Simulation summary

We ran r²SCAN on HSE06 geometries on the sulfur-vacancy pair (S$_{\mathrm{O}}$–Va$_{\mathrm{O}}$) in monoclinic hafnium dioxide (#14) (charge +1, spin 1/2, on the O site with 3 Hf at a mean 2.08 Å and the O site with 3 Hf at a mean 2.08 Å, about C1 symmetry, nucleus: Hf with 7 O at 2.04 to 2.24 Å, 3.47 Å from the atom with the most spin) and found that its net spin on the atom (in its Voronoi cell) is 0.004 electrons.